Simulation summary

antipolar orthorhombic (Pbca) HfO2 with Y on 12.5% of the cation sites, Si on 6.25% of the cation sites and compensating vacancies on 3.12% of the O sites, stress-free, one quasi-random Hf26Y4Si2O62 cell; LDA (remark: not checked against measurements; the polar phase is strongly distorted); E − E_Pca2_1: -5.4 meV per formula unit
second intermediate in the aqueous cleavage of the Si-N bond of Si(NH2)(OH)2-NH2 (a cluster model of silicon nitride) by F⁻, 3 further explicit waters, etchant at 1 mol/L, associative path; at this point: adduct; ωB97M-V/SMD//B3LYP-D4; Wiberg index of the scissile Si–N bond to the leaving group: 0.39; IAO partial charge of the central Si: 1.85 e; net atomic charge of the leaving N from IAO population analysis: -0.77 e; Wiberg bond order of the new Si–F bond: 0.48
a-In–Ga–Zn–O with cation ratio In:Ga:Zn = 3:1:1, In atom (neighbours O at 2.08, 2.08, 2.13, 2.20 and 2.22 Å; nearest metal Ga at 3.18 Å; 4.36 Å from the defect) at an O vacancy (charge +1; the missing O was bonded to 3 In and 1 Ga; nearest metals Ga at 1.7 Å, In at 2.2 Å, In at 2.5 Å, In at 2.9 Å and In at 3.4 Å); r2SCAN (remark: not checked against measurements; a learned potential made the glass; this method's Ga and In couplings were 30 to 70% too small in two measured radicals; the isotropic part lacks core polarization; this form is never the stable one in HSE06); A_iso(¹¹⁵In): 51.3 MHz; ¹¹⁵In hyperfine coupling tensor principal component (smallest in magnitude): 50.7 MHz; intermediate-magnitude principal value of the ¹¹⁵In hyperfine tensor: 51.3 MHz; principal hyperfine parameter Aii of ¹¹⁵In (largest in magnitude): 51.9 MHz
ZnF2(110), ligand transfer F* + Hhfac → hfac* + HF, which hands hfac to a top Zn atom (originally bonded to 5 F), 1.65 nm² cell; rev-vdW-DF2//r²SCAN+rVV10 (remark: r2SCAN+rVV10 missed its lab check on barriers; a lower path may exist; no saddle was found; the product has a lower form); E(TS) − E(adsorbed state): 1.11 eV; effective activation energy Ea,eff (largest uphill climb from any state to a later one, desorption included): 1.11 eV
the gas-phase dissociative ionization e⁻ + Bi(SH)3 → Bi(SH)2⁺ + SH + 2 e⁻; B2GP-PLYP-D3(BJ)//ωB97X-D3(BJ) (remark: not checked against measurements); minimum energy thermochemically required for the reaction at 0 K: 9.54 eV
gaseous Mo(C6H6)(CO)2, name: (benzene)dicarbonylmolybdenum; ωB97X-D3(BJ); shortest Mo–C bond length (central atom to ligand): 1.987 angstrom; longest Mo(center)–C(ligand) distance: 2.298 angstrom; bond angle ∠(C–Mo–C): 89 °; C-Mo-C6H6 angle: 125 degrees
gaseous HfCp2, name: bis(cyclopentadienyl)hafnium; r²SCAN-D4//ωB97X-D3(BJ) (remark: the singlet is spin-contaminated, so the true gap is probably about twice this; a ground state's spin is unsure); singlet–triplet splitting ΔEST (singlet minus triplet, no ZPE): 0.11 eV
bare W(110) surface, reaction MoCl5 → MoCl4* + Cl* at a full inhibitor layer of acetylacetone (enol) (bound by Hacac → C5H7O2* + ½ H2; 2.7 per nm²), 1.48 nm² surface unit cell; rev-vdW-DF2//r²SCAN+rVV10 (remark: not checked against measurements; other bonds change too; the inhibitors move aside, over an unknown barrier); ΔEr for forming the adsorbed products from the non-interacting reactants: -1.28 eV